the reaction AlI3* → AlI2* + I* on Al/Cu-terminated θ-CuAl2(101) was studied in rev-vdW-DF2 (remark: this method puts whole depositions too far uphill), where its reaction energy at infinite separation of the adsorbed species equals -0.10 eV. the reaction SiH3Cl* → SiH3* + Cl* on Co/Si-terminated CoSi(100) precovered with 1.3 iPr-amd per nm² (1.56 nm² cell, iPr-amd: N,N'-diisopropylacetamidinate) was studied in rev-vdW-DF2 (remark: not checked against measurements; it may split as it lands), where its reaction energy at infinite separation of the adsorbed species equals -0.21 eV. the reaction Hf(CH3O)(MeCp)* → Hf(CH3O)* + (MeCp)* on Hf/N-terminated HfN(100) was studied in optB88-vdW//rev-vdW-DF2 (remark: this method puts whole depositions too far uphill), where its reaction energy at infinite separation of the adsorbed species equals 1.35 eV. The reaction GaCl2* → GaCl* + Cl* (decomposition of an adsorbed fragment; the group's Cl moves to a surface Al atom that is three or more bonds from its site, and its Ga atom bonds to a surface N atom that is two bonds from its site) at two bonded surface atoms (Al-H and N-GaCl2) on AlN(10-10), otherwise clean (1.23 nm² surface cell) was studied in RPBE//r2SCAN+rVV10 (remark: not checked against measurements; the initial surface has a lower form; the surface rearranged as it relaxed), where its energy change of the reaction equals -0.42 eV. the reaction NiCl2* → NiCl* + Cl* on Al/Ni-terminated NiAl(110) precovered with 7.5 Cl per nm² (0.94 nm² cell) was studied in rev-vdW-DF2 (remark: this method puts whole depositions too far uphill; an adsorbed state may be short-lived), where its reaction energy at infinite separation of the adsorbed species equals -0.67 eV. the reaction CH2CCHC* → CHCCHC* + H* on Al/Ru-terminated RuAl(110) was studied in rev-vdW-DF2 (remark: not checked against measurements), where its reaction energy at infinite separation of the adsorbed species equals -0.34 eV. The etch step (*Ge)2(*SiCl)GeCl → the surface without it + GeCl2(g) (GeCl2 leaving, with its neighbour's Cl; once the site has reacted with 1 Cl2) on bare Si0.5Ge0.5(100) surface, buckled-dimer p(2×2) phase (1.22 nm² supercell) was studied in rev-vdW-DF2//r2SCAN+rVV10 (remark: r2SCAN+rVV10 missed its lab check on desorption; for the first to leave a perfect terrace; one random arrangement of the alloy), where its energy of reaction to form the isolated products equals 3.99 eV. the reaction TaCp2(NH)* → TaCp2* + NH* on N-terminated ε-TaN(10-11) was studied in r2SCAN+rVV10//rev-vdW-DF2 (remark: this method puts whole depositions too far uphill), where its reaction energy at infinite separation of the adsorbed species equals -0.41 eV. Within RPBE//r2SCAN+rVV10, the reaction O-H* + (O)2Zr(NEtMe)2* → (O)3Zr(NEtMe)* + HNEtMe (later ligand exchange; following O-H* + Zr(NEtMe)4 → O-Zr(NEtMe)3* + HNEtMe and then O-H* + O-Zr(NEtMe)3* → (O)2Zr(NEtMe)2* + HNEtMe; the grafted Zr is bonded to two O of the surface) on amorphous SiO2 with a surface OH density of 4.1 nm⁻² (1.45 nm² surface cell) (remark: not checked against measurements; may be largely strain; one patch of a glass that a learned potential made) is found to have a reaction energy ΔE with the products at infinite separation of -0.29 eV, a reaction energy with the products still adsorbed of -0.34 eV and an energy cost of releasing the product molecule from the surface into the gas phase of 0.05 eV. The reaction C2H5* + H* → C2H6(g) (recombinative desorption) at two neighbouring top atoms (N-C2H5 and N-H) on GaN(000-1) with co-adsorbed H on surrounding sites (three-quarters of the surface atoms H-terminated, A = 1.05 nm² per cell) was studied in rev-vdW-DF2//r2SCAN+rVV10 (remark: not checked against measurements; its electronic state is in doubt), where its ΔE_rxn (adsorbed products, before desorption) equals 3.68 eV and its E_des (product) equals 0.24 eV. Within optB88-vdW//rev-vdW-DF2, the elementary step *H2O2 → *OOH + *H on Ir(111) in the presence of 1.9 adsorbed MeCp per nm² (1.61 nm² surface supercell) (remark: not checked against measurements; an adsorbed state may be short-lived) is found to have a reaction energy at infinite separation of the adsorbed species of -0.27 eV. the decomposition SiI2OCH(CH3)2* → CH3CH(CH3)O* + SiI2* on Si/Ti-terminated C54-structured TiSi2(131) (axes a < b < c) was studied in RPBE//rev-vdW-DF2 (remark: not checked against measurements), where its reaction energy at infinite separation of the adsorbed species equals -0.46 eV. The reaction W-O + HF → W-F + H-O of one molecule with one W-O bond in amorphous WO3 (at one 1.69 Å bond picked as typical, with the attacked W bonded to 6 O, and the leaving O to 1 W) was studied in r2SCAN on r2SCAN+rVV10 geometries (remark: the same calculation in r2SCAN+rVV10 missed its lab check on reaction energies; a learned potential made the glass; its cells are open ones, with large voids; the search is unsure in glasses with a metal; the attacked bond doesn't fully break), where its net reaction energy E_rxn (reference: molecule in vacuum and empty glass matrix, negative values favorable) equals -0.10 eV. the reaction Al(Me-amd)* → Al* + Me-amd* on Al/Cu-terminated η2-CuAl(001) (axes b < c < a) (Me-amd: N,N'-dimethylacetamidinate) was studied in rev-vdW-DF2 (remark: this method puts whole depositions too far uphill), where its reaction energy at infinite separation of the adsorbed species equals -0.38 eV. The reaction O-H* + ZrCl4 → O-ZrCl3* + HCl (first ligand exchange) on hydroxylated α-Al2O3(0001) surface bearing 5.1 terminal OH and 5.1 bridging OH per nm² (1.37 nm² surface cell) was studied in HSE06-D3(BJ)//r2SCAN+rVV10 (remark: not checked against measurements), where its ΔE_rxn (separated reactants → separated products) equals -0.73 eV, its ΔE (separated reactants → adsorbed products, before desorption) equals -1.10 eV and its energy cost of releasing the product molecule from the surface into the gas phase equals 0.37 eV. detachment of acac from SiH in SiHOC(CH3)(CHC(CH3)(O))* on Ru(10-11), with both fragments remaining adsorbed (acac: acetylacetonate) was studied in r2SCAN+rVV10//rev-vdW-DF2 (remark: not checked against measurements), where its reaction energy at infinite separation of the adsorbed species equals -0.98 eV.